Calculated properties

CuInSTe [R3m] | WC | density of states within about 0.2 eV of the Fermi level: 0.286 states/eV per atom